{"formula": "ZnPb₆Te₇", "sg": "R-3m", "xc": "MACE-MPA-0 (machine-learned potential)", "lowest optical phonon at the zone centre (negative if imaginary) [cm⁻¹]": -37.93}
{"formula": "cobalt(II) telluride", "sg": "P6₃/mmc", "case": "biaxial ε_∥ = -1.5%, (0001) plane", "xc": "DFT-PBE", "lowest optical phonon at the zone centre (negative if imaginary) [cm⁻¹]": 116.2}
{"formula": "Ge₂AlTaO₆", "sg": "Fm-3m", "xc": "MACE-MPA-0 (machine-learned potential)", "lowest optical phonon at the zone centre (negative if imaginary) [cm⁻¹]": -234.4}
{"formula": "K2NiF4-type dicalcium silicate", "case": "+2% biaxial (110) strain at constant perpendicular cell length", "xc": "DFT-PBEsol", "lowest optical phonon at the zone centre (negative if imaginary) [cm⁻¹]": 167.2, "mean electronic relative permittivity": 3.792, "long-wavelength refractive index (mean over directions)": 1.947, "experiment": "unstrained Ca2SiO4 (larnite): refractive index = 1.715 (at 589 nm, single tabulated value)"}
{"formula": "NiPt₂CoSi₄", "sg": "Pm", "xc": "SevenNet-l3i5 (machine-learned potential)", "lowest optical phonon at the zone centre (negative if imaginary) [cm⁻¹]": 69.05}
{"formula": "NiAs-type manganese selenide", "sg": "P6₃/mmc", "case": "+0.5% [1-100] uniaxial strain", "xc": "PET-OMat-S (machine-learned potential)", "lowest optical phonon at the zone centre (negative if imaginary) [cm⁻¹]": 126.5}
{"formula": "wurtzite aluminum nitride", "sg": "P6₃mc", "xc": "DFT-r2SCAN", "lowest optical phonon at the zone centre (negative if imaginary) [cm⁻¹]": 250.4}
{"formula": "Ti₂SrPbO₆", "sg": "Amm2", "xc": "DFT-r2SCAN", "lowest optical phonon at the zone centre (negative if imaginary) [cm⁻¹]": 27.90}
{"formula": "MoVGe₄", "sg": "Pmc2₁", "xc": "PET-OMat-S (machine-learned potential)", "lowest optical phonon at the zone centre (negative if imaginary) [cm⁻¹]": 95.18}
{"formula": "GeSiN₂O", "sg": "Cm", "case": "biaxial ε_∥ = -0.5%, (001) plane", "xc": "PET-OMat-S (machine-learned potential)", "lowest optical phonon at the zone centre (negative if imaginary) [cm⁻¹]": 210.0}
{"formula": "ordered Mg₀.₅Zn₀.₅O", "sg": "P-3m1", "xc": "DFT-PBEsol", "lowest optical phonon at the zone centre (negative if imaginary) [cm⁻¹]": 80.52}
{"formula": "TiCo4Al8", "sg": "I4/mmm", "xc": "SevenNet-0 (machine-learned potential)", "lowest optical phonon at the zone centre (negative if imaginary) [cm⁻¹]": 84.17}
{"formula": "ScAgO₂", "sg": "P3m1", "xc": "DFT-r2SCAN", "lowest optical phonon at the zone centre (negative if imaginary) [cm⁻¹]": 44.30}
{"formula": "magnesium orthosilicate", "sg": "Fd-3m", "case": "under +5.4% shear between [001] and [110]", "xc": "PBE+D3(BJ)", "lowest optical phonon at the zone centre (negative if imaginary) [cm⁻¹]": 206.1}
{"formula": "CuRh", "sg": "P-6m2", "xc": "MACE-MPA-0 (machine-learned potential)", "lowest optical phonon at the zone centre (negative if imaginary) [cm⁻¹]": 105.8}
{"formula": "Ag₃Cl₂Br", "sg": "I4/mmm", "xc": "DFT-PBEsol", "lowest optical phonon at the zone centre (negative if imaginary) [cm⁻¹]": 26.14, "mean electronic relative permittivity": 5.799, "long-wavelength refractive index (mean over directions)": 2.408, "birefringence (extraordinary less ordinary index)": 0.006}
{"formula": "FeMn", "sg": "P4/mmm", "case": "biaxial ε_∥ = -3%, (100) plane", "xc": "DFT-PBEsol", "remark": "doubtful", "lowest optical phonon at the zone centre (negative if imaginary) [cm⁻¹]": 168.8}
{"formula": "wurtzite CdS", "sg": "P63mc", "xc": "PET-MAD-S 1.6+D3(BJ) (machine-learned potential)", "lowest optical phonon at the zone centre (negative if imaginary) [cm⁻¹]": 38.56}
{"formula": "CuPTe₂", "sg": "R-3m", "xc": "PET-OMat-S (machine-learned potential)", "lowest optical phonon at the zone centre (negative if imaginary) [cm⁻¹]": -43.96}
{"formula": "CdHg3Te4", "sg": "P-4m2", "case": "+3% shear strain between [100] and [001]", "xc": "Stillinger-Weber (force field)", "lowest optical phonon at the zone centre (negative if imaginary) [cm⁻¹]": 37.12}
{"formula": "ordered Ge₀.₁₂₅Si₀.₈₇₅", "sg": "P-43m", "case": "-2.25% biaxial (001) strain at constant perpendicular cell length", "xc": "Tersoff (force field)", "lowest optical phonon at the zone centre (negative if imaginary) [cm⁻¹]": 199.3}
{"formula": "Ga2AlPAs2", "sg": "P3m1", "xc": "GFN1-xTB (tight binding)", "lowest optical phonon at the zone centre (negative if imaginary) [cm⁻¹]": 45.73}
{"formula": "Ru₄GeV", "sg": "P-6", "xc": "PET-OMat-S (machine-learned potential)", "lowest optical phonon at the zone centre (negative if imaginary) [cm⁻¹]": 43.93}
{"formula": "NaFeN", "sg": "P63mc", "case": "-1% biaxial strain in the (10-10) plane", "xc": "PET-OMat-S+D3(BJ) (machine-learned potential)", "lowest optical phonon at the zone centre (negative if imaginary) [cm⁻¹]": 56.62}
{"formula": "BaPbZr2O6", "sg": "Pmm2", "xc": "DFT-PBEsol", "lowest optical phonon at the zone centre (negative if imaginary) [cm⁻¹]": 41.91}
{"formula": "B₂NP", "sg": "Cm", "xc": "GFN1-xTB (tight binding)", "lowest optical phonon at the zone centre (negative if imaginary) [cm⁻¹]": 260.8}
{"formula": "trigonal tellurium", "case": "+0.8% [1-100] uniaxial strain", "xc": "SevenNet-l3i5 (machine-learned potential)", "lowest optical phonon at the zone centre (negative if imaginary) [cm⁻¹]": 55.88}
{"formula": "RbBiF4", "sg": "R-3m", "case": "on the lattice of KBiF4", "xc": "SevenNet-l3i5 (machine-learned potential)", "lowest optical phonon at the zone centre (negative if imaginary) [cm⁻¹]": 24.67}
{"formula": "Pt₂CoSi₆", "sg": "Immm", "xc": "PET-OMat-S (machine-learned potential)", "lowest optical phonon at the zone centre (negative if imaginary) [cm⁻¹]": 84.66}
{"formula": "rubidium bromide", "sg": "P6₃/mmc", "xc": "DFT-PBEsol", "lowest optical phonon at the zone centre (negative if imaginary) [cm⁻¹]": 31.77, "mean electronic relative permittivity": 2.201, "long-wavelength refractive index (mean over directions)": 1.484, "birefringence (extraordinary less ordinary index)": 0.050, "experiment": "RbBr (Fm-3m): refractive index = 1.553 (single crystal, at 589 nm, 298 K); RbBr (rock-salt, Fm-3m): electronic permittivity = 2.33 (square of optical refractive index)"}
{"formula": "CoPt₂MnB₂", "sg": "Cm", "xc": "PET-OMat-S (machine-learned potential)", "lowest optical phonon at the zone centre (negative if imaginary) [cm⁻¹]": 97.25}
{"formula": "A7 antimony", "xc": "CHGNet 0.3.0 (machine-learned potential)", "lowest optical phonon at the zone centre (negative if imaginary) [cm⁻¹]": 53.21}